First-principles data

## a-InGaZnO4 (cooling rate 3 K/ps), O atom (bonded to 3 Ga at 1.90 to 1.98 Å), defect-free, melt-quenched sample 3
LAK on r2SCAN geometries results
remark: such values missed their lab check; a learned potential made the glass
oxygen-17 quadrupolar coupling C_Q: 3.13 MHz